* melt-quenched amorphous Se33Ga30Ge25Te12: r2SCAN+rVV10 (remark: a learned potential made the glass) electronic dielectric constant 11.9, static dielectric constant 19.3
* amorphous Ge28In18Se54: r2SCAN+rVV10 (remark: a learned potential made the glass) electronic dielectric constant 11.4, static dielectric constant 22.9
* melt-quenched amorphous H32N38Si30 (mass density 2.522 g cm⁻³): r2SCAN+rVV10 (remark: a learned potential made the glass) electronic dielectric constant 3.92, static dielectric constant 7.68
* melt-quenched amorphous Se62S27P11: r2SCAN+rVV10 (remark: a learned potential made the glass) electronic dielectric constant 6.21, static dielectric constant 8.18
* melt-quenched amorphous Si0.8B0.2O0.76N0.76: r2SCAN+rVV10 (remark: a learned potential made the glass) electronic dielectric constant 3.02, static dielectric constant 5.69
* melt-quenched amorphous In2O3-GeO2-Ga2O3 (molar ratio 41.4:43.8:14.8): r2SCAN+rVV10 (remark: a learned potential made the glass) electronic dielectric constant 3.87, static dielectric constant 12.8
* melt-quenched amorphous SnO2-In2O3-Ga2O3 (17 mol% In2O3 and 8.8 mol% Ga2O3, balance SnO2): r2SCAN+rVV10 (remark: a learned potential made the glass) electronic dielectric constant 4.31, static dielectric constant 15.9
* amorphous Bi66Nb34 oxide: r2SCAN+rVV10 (remark: a learned potential made the glass) electronic dielectric constant 5.00, static dielectric constant 31.7
* melt-quenched amorphous Al2O3-La2O3-Y2O3 (molar ratio 66:22:12): r2SCAN+rVV10 (remark: a learned potential made the glass) electronic dielectric constant 3.21, static dielectric constant 12.5
* melt-quenched amorphous Ta2O5-TeO2 (molar ratio 18.3:81.7): r2SCAN+rVV10 (remark: a learned potential made the glass) electronic dielectric constant 4.56, static dielectric constant 25.0
* melt-quenched amorphous Ge48Te29Se23: r2SCAN+rVV10 (remark: a learned potential made the glass) electronic dielectric constant 16.1, static dielectric constant 29.8
* melt-quenched amorphous Al2O3-B2O3-ZrO2 (molar ratio 47.6:42.9:9.5): r2SCAN+rVV10 (remark: a learned potential made the glass) electronic dielectric constant 2.65, static dielectric constant 6.93
* melt-quenched amorphous Al2O3-SiO2-ZrO2 (molar ratio 33.3:50.7:16): r2SCAN+rVV10 (remark: a learned potential made the glass) electronic dielectric constant 2.73, static dielectric constant 7.20
* melt-quenched amorphous HfO2-SiO2-ZrO2-Al2O3 (molar ratio 44.4:25.4:24.3:5.8): r2SCAN+rVV10 (remark: a learned potential made the glass) electronic dielectric constant 3.70, static dielectric constant 14.9
* amorphous Hf67Si27Zr6 oxide: r2SCAN+rVV10 (remark: a learned potential made the glass) electronic dielectric constant 3.70, static dielectric constant 14.0
* melt-quenched amorphous Zr0.77Al0.23O1.19N0.46: r2SCAN+rVV10 (remark: a learned potential made the glass) electronic dielectric constant 5.18, static dielectric constant 23.0
* amorphous Ge60Ta40 oxide: r2SCAN+rVV10 (remark: a learned potential made the glass) electronic dielectric constant 3.32, static dielectric constant 9.62
* melt-quenched amorphous Se53Ge38In9: r2SCAN+rVV10 (remark: a learned potential made the glass) electronic dielectric constant 12.4, static dielectric constant 28.9
* melt-quenched amorphous Se43Ge40As17: r2SCAN+rVV10 (remark: a learned potential made the glass) electronic dielectric constant 10.8, static dielectric constant 17.5
* amorphous Hf70Al30 oxynitride with 32% N: r2SCAN+rVV10 (remark: a learned potential made the glass) electronic dielectric constant 4.89, static dielectric constant 18.9
* melt-quenched amorphous HfO2-BaO-TiO2 (molar ratio 48:40:12): r2SCAN+rVV10 (remark: a learned potential made the glass) electronic dielectric constant 3.81, static dielectric constant 16.5
* melt-quenched amorphous As44Se34Ge22: r2SCAN+rVV10 (remark: a learned potential made the glass) electronic dielectric constant 10.1, static dielectric constant 15.0
* melt-quenched amorphous SiO2-Al2O3 (molar ratio 70.1:29.9): r2SCAN+rVV10 (remark: a learned potential made the glass) electronic dielectric constant 2.42, static dielectric constant 5.77
* melt-quenched amorphous B2O3-SiO2 (molar ratio 50.4:49.6): r2SCAN+rVV10 (remark: a learned potential made the glass) electronic dielectric constant 2.07, static dielectric constant 3.36
* melt-quenched amorphous Si0.78Al0.22O0.67N0.82: r2SCAN+rVV10 (remark: a learned potential made the glass) electronic dielectric constant 3.33, static dielectric constant 7.59